crystal  case  theory  result
wurtzite GaN containing 8.33 at.% lutetium relative to total cations  (0001) layer biaxially strained by 0%, one Ga₄₄Lu₄N₄₈ quasirandom cell, no configurational averaging  r2SCAN+rVV10  ECN of Ga 4.0; average length of bonds to Ga 1.951 angstrom; ECN of Lu 4.0; average length of bonds to Lu 2.145 angstrom; ECN of N 3.9; average length of bonds to N 1.959 angstrom
La,Ga-codoped t-Hf₀.₅Zr₀.₅O₂ (P42/nmc) with 3.12% La and 3.12% Ga on the cation sublattice and 1.56% of O sites vacant for charge compensation  relaxed lattice parameters and positions (zero stress), one Hf₁₅Zr₁₅LaGaO₆₃ SQS, no configurational averaging  r2SCAN+rVV10  ECN of Ga 4.0; average length of bonds to Ga 1.879 angstrom; ECN of O 3.3; average length of bonds to O 2.136 angstrom
wurtzite GaN containing 33.3 at.% scandium relative to total cations  (0001) layer biaxially strained by +2%, one Ga₃₂Sc₁₆N₄₈ quasirandom cell, no configurational averaging  r2SCAN+rVV10  ECN of Ga 4.0; average length of bonds to Ga 1.974 angstrom; ECN of Sc 4.0; average length of bonds to Sc 2.095 angstrom; ECN of N 3.9; average length of bonds to N 2.006 angstrom
zinc-blende phase of GaN in which magnesium substitution for 12.5% of the cations is compensated by vacancies on 4.17% of the nitrogen sublattice  relaxed lattice parameters and positions (zero stress), one Ga₄₂Mg₆N₄₆ SQS, no configurational averaging  r2SCAN+rVV10  ECN of Ga 3.9; average length of bonds to Ga 1.939 angstrom; ECN of Mg 3.5; average length of bonds to Mg 2.014 angstrom; ECN of N 3.9; average length of bonds to N 1.947 angstrom
wurtzite-type GaN with zinc substituted on 4.17% and tantalum on 2.08% of the cation sites  relaxed lattice parameters and positions (zero stress), one Ga₄₅Zn₂TaN₄₈ SQS, no configurational averaging  r2SCAN+rVV10  ECN of Ga 4.0; average length of bonds to Ga 1.944 angstrom; ECN of Zn 4.0; average length of bonds to Zn 2.019 angstrom; ECN of Ta 4.0; average length of bonds to Ta 1.946 angstrom
monoclinic ZrO₂ of space group P21/c doped with Ga at a 12.5% cation-site fraction and F at a 6.25% anion-site fraction  relaxed lattice parameters and positions (zero stress), one Zr₂₈Ga₄O₆₀F₄ SQS, no configurational averaging  r2SCAN+rVV10  ECN of Ga 5.0; average length of bonds to Ga 1.974 angstrom; ECN of Zr 6.5; average length of bonds to Zr 2.130 angstrom; ECN of O 3.3; average length of bonds to O 2.111 angstrom
layered hexagonal (held flat) GaN with Ca on 8.33% of the cation sites and Ge on 8.33% of the cation sites  stress-free, one quasi-random Ga40Ca4Ge4N48 cell  r2SCAN+rVV10  ECN of Ga 3.8; average length of bonds to Ga 1.966 angstrom; ECN of Ca 4.6; average length of bonds to Ca 2.246 angstrom; ECN of Ge 4.4; average length of bonds to Ge 1.948 angstrom
(Ca, Ge) co-doped layered hexagonal GaN with 16.7% Ca and 16.7% Ge on the cation sites, layers held flat  relaxed lattice parameters and positions (zero stress), one Ga₃₂Ca₈Ge₈N₄₈ SQS, no configurational averaging  r2SCAN+rVV10  ECN of Ga 3.8; average length of bonds to Ga 1.976 angstrom; ECN of Ca 4.7; average length of bonds to Ca 2.270 angstrom; ECN of Ge 4.0; average length of bonds to Ge 1.923 angstrom